crystal  symmetry  case  functional  remark  result
Ru3IrO8  Cmmm  +2% biaxial strain in the (010) plane, other dimensions held  GFN1-xTB (tight binding)  -  strain energy Es 10.03 meV/atom; mean in-plane normal stress in the tension-positive convention 7.150 GPa
TaWMoNi  F-43m  -  MACE-MPA-0 (machine-learned potential)  -  Voigt–Reuss–Hill shear modulus 43.16 GPa; E_VRH 122.5 GPa; stiffness matrix element C11 276.2 GPa; stiffness matrix element C12 241.5 GPa; stiffness matrix element C44 78.04 GPa; Poisson's ratio (Voigt–Reuss–Hill average) 0.419
Co7Pd3  P3m1  -0.5% uniaxial strain along [1-100]  MEAM (force field)  -  volume 12.3 Å³/atom
Cd2PbSSe2  I-4m2, tetragonal  -  r2SCAN meta-GGA  -  volume 30.9 Å³/atom
dialuminum trisulfide  Cc, monoclinic  -  MACE-MPA-0+D3(BJ) (machine-learned potential)  -  volume 21.2 Å³/atom
Sc3AlIn2N6  C2/m, monoclinic  -  PW91  doubtful: it includes the strain energy of another functional's geometry  formation enthalpy -0.96 eV/atom
InAl2N3  P3m1, trigonal  -2% axial strain in the [1-100] direction  DFT (PBEsol)  -  calculated Eg (direct) 0.457 eV
TiNbO4  I-4m2, tetragonal  -  DFT-LDA  -  calculated band gap Eg 0.00 eV
ordered In0.75Ga0.25Se  P3m1, trigonal  -0.75% axial strain in the [1-100] direction  HSE06@PBE  -  calculated Eg (direct) 1.011 eV
praseodymium(III) nitride  Fm-3m, cubic  -  DFT (PBE)  -  bulk modulus B 119 GPa
NaLi2Bi3S6  C2/m, monoclinic  +1.5% (010) biaxial strain  r2SCAN meta-GGA  without LO-TO splitting  highest optical phonon frequency at Γ 259 1/cm
La2IrCuSb4  P-4m2, tetragonal  -  PET-OMat-S (machine-learned potential)  -  volume 25.4 Å³/atom
Mn8Fe7Ni  Pm-3m, cubic  -  DFT (PBE)  -  volume 11.3 Å³/atom
Na3SbAs2Cl2  Fmm2, orthorhombic  at a pressure of 3 GPa  DFT (PBEsol)  -  volume 21.5 Å³/atom
ordered GeS0.4Se0.6  C2/m, monoclinic  -  MACE-MPA-0 (machine-learned potential)  -  volume 21.7 Å³/atom
Mg2SnGeO6  R3  -  MACE-MPA-0 (machine-learned potential)  -  Voigt–Reuss–Hill shear modulus 80.56 GPa; E_VRH 205.0 GPa; stiffness matrix element C11 297.1 GPa; stiffness matrix element C12 119.9 GPa; stiffness matrix element C13 75.03 GPa; stiffness matrix element C33 235.1 GPa